Formula, Symmetry, Functional, Result
rhombohedral Hf2Te3, "R3m, No. 160", r²SCAN+rVV10, ω_p (E ∥ b) 1.92 eV; plasma frequency ω_p along c 0.17 eV; maximum plasma frequency over all directions 1.92 eV
monoclinic Ta2PdSe6, "C2/m, No. 12", r²SCAN+rVV10, ω_p (E ∥ b) 2.56 eV; plasma frequency ω_p along c 0.79 eV; maximum plasma frequency over all directions 2.56 eV
NaW3Te3, P63/m, r²SCAN+rVV10, ω_p (E ∥ b) 0.20 eV; plasma frequency ω_p along c 2.99 eV; largest principal plasma frequency 2.99 eV; plasma frequency ratio (largest/intermediate) 10